First-principles data

formula & symmetry & functional & E$_{f}$ [eV atom⁻¹] & expt. \\
\hline
AgScIr$_{2}$O$_{6}$ & C2/m & r²SCAN & -1.5 & - \\
AlTa$_{3}$N$_{6}$ & C2/m & r2SCAN+rVV10 & -1.3 & - \\
CoSi & Pnma & r²SCAN & -0.4 & CoSi (cubic, P213): formation enthalpy -100.5 kJ/mol \\
Nb$_{3}$Mo & Fm$\bar{3}$m & r²SCAN & -0.1 & - \\
AuSnO(BO3) & P-1 & r2SCAN+rVV10 & -1.6 & - \\
Fe$_{5}$O$_{7}$ & Cm & r2SCAN+U & -1.5 & - \\
Ni$_{3}$BeSi$_{4}$ & R$\bar{3}$m & r²SCAN & -0.4 & - \\
Ni2Pd6Te & C2/m & PBEsol & -0.1 & - \\